DFT results

reaction Ir(C2H4)2(acac)* → Ir(CH3C(O)CC(CH3)O)(C2H4)2* + H* on Ir(111) precovered with 7.4 Si per nm², 1.61 nm² cell, acac: acetylacetonate / rev-vdW-DF2 / r(C···H) of the scissile bond in the transition structure 1.48 angstrom / modulus of the imaginary harmonic frequency of the transition structure on a rigid slab 1064 cm⁻¹ / Bader charge on the adsorbate in the transition state (net) -1.89 e / ZPVE correction to the forward barrier height -0.19 eV
reaction Mo(PhEt)2* → Mo(cyclo[C(CHCH3)CHCHCHCHCH])(PhEt)* + H* on Mo(321) precovered with 0.6 PhEt per nm², 1.67 nm² cell, PhEt: ethylbenzene / rev-vdW-DF2 / r(C···H) of the scissile bond in the transition structure 1.57 angstrom / modulus of the imaginary harmonic frequency of the transition structure on a rigid slab 946 cm⁻¹ / Bader charge on the adsorbate in the transition state (net) -1.92 e / ZPVE correction to the forward barrier height -0.16 eV
CH₃CH₂CH₃* → CH₃CH₂CH₂* + H*, Al/Cu-terminated η2-CuAl(001), axes b < c < a / rev-vdW-DF2 / r(C···H) of the scissile bond in the transition structure 1.58 angstrom / modulus of the imaginary harmonic frequency of the transition structure on a rigid slab 1180 cm⁻¹ / Bader charge on the adsorbate in the transition state (net) -0.57 e / ZPVE correction to the forward barrier height -0.17 eV
CHCHCCHCHCHCC* → CHCHCCCHCHCC* + H* on Rh(100) / rev-vdW-DF2 (remark: a much lower path may exist) / r(C···H) of the scissile bond in the transition structure 1.49 angstrom / modulus of the imaginary harmonic frequency of the transition structure on a rigid slab 708 cm⁻¹ / Bader charge on the adsorbate in the transition state (net) -0.94 e / ZPVE correction to the forward barrier height -0.21 eV
bond-breaking step that turns adsorbed CH₂CHCC into adsorbed CHCHCC plus hydrogen adatom on Al/Ru-terminated RuAl(110) / rev-vdW-DF2 / r(C···H) of the scissile bond in the transition structure 1.55 angstrom / modulus of the imaginary harmonic frequency of the transition structure on a rigid slab 775 cm⁻¹ / Bader charge on the adsorbate in the transition state (net) -1.56 e / ZPVE correction to the forward barrier height -0.12 eV
dissociation of adsorbed CH₃CHCH₂ into CH₃CCH₂* and H* on Al-terminated Ni₂Al₃(101̄1) / rev-vdW-DF2 / r(C···H) of the scissile bond in the transition structure 1.93 angstrom / modulus of the imaginary harmonic frequency of the transition structure on a rigid slab 599 cm⁻¹ / Bader charge on the adsorbate in the transition state (net) -1.57 e / ZPVE correction to the forward barrier height -0.18 eV
hydrogen loss from adsorbed CH₃CH₂OH (CH₃CH₂OH* → CH₂CH₂OH* + H*) on the Ru(0001) slab carrying 1.9 preadsorbed C5H4Me groups per nm², 1.59 nm² cell / rev-vdW-DF2 / r(C···H) of the scissile bond in the transition structure 1.52 angstrom / modulus of the imaginary harmonic frequency of the transition structure on a rigid slab 961 cm⁻¹ / Bader charge on the adsorbate in the transition state (net) -0.21 e / ZPVE correction to the forward barrier height -0.16 eV
CH₂OH* → CHOH* + H* over the clean Al-terminated D023-ZrAl₃(110) surface / rev-vdW-DF2 / r(C···H) of the scissile bond in the transition structure 1.67 angstrom / modulus of the imaginary harmonic frequency of the transition structure on a rigid slab 1037 cm⁻¹ / Bader charge on the adsorbate in the transition state (net) -1.64 e / ZPVE correction to the forward barrier height -0.18 eV
CH₄* scission to CH₃* + H* on Al-terminated Al₃Ti (110) precovered by 8.6 CH₃ nm⁻², 1.4 nm² cell / rev-vdW-DF2 (remark: the layer has a lower arrangement that the search missed; the surface itself rearranges; counts from the reactant's rearranged layer; the top may be too high, as its layer is in a higher form than the reactant's; the layer is metastable) / r(C···H) of the scissile bond in the transition structure 1.56 angstrom / modulus of the imaginary harmonic frequency of the transition structure on a rigid slab 1370 cm⁻¹ / ZPVE correction to the forward barrier height -0.11 eV
reaction C6H6* → cyclo[CCHCHCHCHCH]* + H* on Si-terminated tetragonal WSi2(112) precovered with 14.5 Si per nm², 1.24 nm² cell / rev-vdW-DF2 (remark: the search may have missed a lower arrangement of the layer) / r(C···H) of the scissile bond in the transition structure 1.28 angstrom / modulus of the imaginary harmonic frequency of the transition structure on a rigid slab 87 cm⁻¹ / Bader charge on the adsorbate in the transition state (net) -0.49 e / ZPVE correction to the forward barrier height -0.14 eV
the reaction CH2CHNH2* → CHCHNH2* + H* on Co/Si-terminated CoSi2(110) / rev-vdW-DF2 / r(C···H) of the scissile bond in the transition structure 1.68 angstrom / modulus of the imaginary harmonic frequency of the transition structure on a rigid slab 769 cm⁻¹ / Bader charge on the adsorbate in the transition state (net) -1.45 e / ZPVE correction to the forward barrier height -0.15 eV
Pt(CH₃)₂(CO)₂* → Pt(CH₂)(CH₃)(CO)₂* + H* on Pt(111) / rev-vdW-DF2 / r(C···H) of the scissile bond in the transition structure 1.53 angstrom / modulus of the imaginary harmonic frequency of the transition structure on a rigid slab 766 cm⁻¹ / Bader charge on the adsorbate in the transition state (net) 0.01 e / ZPVE correction to the forward barrier height -0.16 eV
reaction MeCpH* → (MeCp)* + H* on Si-terminated HfSi(210) (axes b < c < a), MeCpH: 1-methylcyclopentadiene / rev-vdW-DF2 (remark: the saddle is mainly another motion than the bond's breaking) / r(C···H) of the scissile bond in the transition structure 1.14 angstrom / modulus of the imaginary harmonic frequency of the transition structure on a rigid slab 180 cm⁻¹ / Bader charge on the adsorbate in the transition state (net) -0.33 e / ZPVE correction to the forward barrier height -0.02 eV
Ta(CH₃)₃Cl₂* → Ta(CH₂)(CH₃)₂Cl₂* + H* step on Al-terminated Al₃Ta(110) at a CH₃CH(CH₂)CH₃ precoverage of 3.6 nm⁻², 1.4 nm² cell / rev-vdW-DF2 (remark: the layer rearranges into a higher form than its reference, and a lower one may exist) / r(C···H) of the scissile bond in the transition structure 1.51 angstrom / modulus of the imaginary harmonic frequency of the transition structure on a rigid slab 1219 cm⁻¹ / Bader charge on the adsorbate in the transition state (net) -0.92 e / ZPVE correction to the forward barrier height -0.17 eV
reaction Co(tmeda)* + O* → Co(CH3N(CH3)CH2CHN(CH3)CH3)* + OH* on Co(0001), tmeda: tetramethylethylenediamine / rev-vdW-DF2 / r(C···H) of the scissile bond in the transition structure 1.66 angstrom / transition-state H–O distance for the bond being formed 1.13 angstrom / modulus of the imaginary harmonic frequency of the transition structure on a rigid slab 653 cm⁻¹ / Bader charge on the adsorbate in the transition state (net) -0.39 e / ZPVE correction to the forward barrier height -0.19 eV
reaction cyclo[CH2CH2CHCHCH]* → CpH* + H* on Al/Cu-terminated θ-CuAl2(101) / rev-vdW-DF2 / r(C···H) of the scissile bond in the transition structure 1.80 angstrom / modulus of the imaginary harmonic frequency of the transition structure on a rigid slab 823 cm⁻¹ / Bader charge on the adsorbate in the transition state (net) -0.64 e / ZPVE correction to the forward barrier height -0.19 eV
reaction Ni(Me-amd)2* → Ni(CH3NC(CH3)NCH2)(Me-amd)* + H* on Ni(111), Me-amd: N,N'-dimethylacetamidinate / rev-vdW-DF2 / r(C···H) of the scissile bond in the transition structure 1.52 angstrom / modulus of the imaginary harmonic frequency of the transition structure on a rigid slab 973 cm⁻¹ / Bader charge on the adsorbate in the transition state (net) -0.62 e / ZPVE correction to the forward barrier height -0.16 eV
reaction MoH2Cp2* → MoH2(cyclo[CCHCHCHCH])(Cp)* + H* on Mo/Si-terminated tetragonal MoSi2(110) / rev-vdW-DF2 / r(C···H) of the scissile bond in the transition structure 1.53 angstrom / modulus of the imaginary harmonic frequency of the transition structure on a rigid slab 754 cm⁻¹ / Bader charge on the adsorbate in the transition state (net) -0.97 e / ZPVE correction to the forward barrier height -0.17 eV
the reaction Co(acac)2* → Co(CH3C(O)CHC(CH2)O)(acac)* + H* on Co/Si-terminated CoSi(100) precovered with 14.1 Si per nm², 1.56 nm² cell, acac: acetylacetonate / rev-vdW-DF2 (remark: the surface itself rearranges) / r(C···H) of the scissile bond in the transition structure 1.74 angstrom / modulus of the imaginary harmonic frequency of the transition structure on a rigid slab 543 cm⁻¹ / Bader charge on the adsorbate in the transition state (net) -2.43 e / ZPVE correction to the forward barrier height -0.16 eV
the reaction Ni(CH2CHCH2)(Cp)* → Ni(CH2CHCH)(Cp)* + H* on Al-terminated NiAl(100) / rev-vdW-DF2 (remark: the barrier may be too low, as DFT didn't follow the whole path) / r(C···H) of the scissile bond in the transition structure 1.42 angstrom / modulus of the imaginary harmonic frequency of the transition structure on a rigid slab 634 cm⁻¹ / Bader charge on the adsorbate in the transition state (net) -3.33 e / ZPVE correction to the forward barrier height -0.07 eV
reaction Ni(CH2CHCH2)(Cp)* → Ni(cyclo[CCHCHCHCH])(CH2CHCH2)* + H* on Si-terminated NiSi2(111) precovered with 7.8 Cl per nm², 1.15 nm² cell / rev-vdW-DF2 (remark: the surface itself rearranges; the layer rearranges into a higher form than its reference, and a lower one may exist; a lower path may have been missed) / r(C···H) of the scissile bond in the transition structure 1.45 angstrom / modulus of the imaginary harmonic frequency of the transition structure on a rigid slab 921 cm⁻¹ / Bader charge on the adsorbate in the transition state (net) -0.21 e / ZPVE correction to the forward barrier height -0.16 eV